Simulation summary

At the r2SCAN level, an ordered alloy with Al on 1 of 8 Ga sites in GaN (P63mc) (wurtzite structure, neutral Ga7AlN8 cell of symmetry P3m1, in tension along [0001], other stresses relaxed) shows a d(Ga–N) of the most stretched bond at tensile strain ε = 12.5% of 2.200 angstrom, a d(Ga–N) of the most stretched bond at tensile strain ε = 13.4% of 2.242 angstrom, a d(Ga–N) of the most stretched bond at tensile strain ε = 15% of 2.318 angstrom and a d(Ga–N) of the most stretched bond at tensile strain ε = 17.5% of 2.610 angstrom.